Computed values

BaTb2S4 (space group Pnma), Tb vacancy, site 4c at 0.07 0.25 0.39
functional: HSE06 hybrid DFT
remark: 4f levels left out
transition level above valence band (+3/+1): 0.23 eV
transition level below conduction band (+3/+1): 2.35 eV
transition level above valence band (+1/-1): 0.93 eV
transition level below conduction band (+1/-1): 1.65 eV
transition level above valence band (-1/-3): 1.35 eV
transition level below conduction band (-1/-3): 1.23 eV

orthorhombic CaHfO3(1 0 0) surface (space group Pnma, #62), outermost layer 2 O, subsurface CaO
functional: r2SCAN meta-GGA
calculated gap at face: 4.47 eV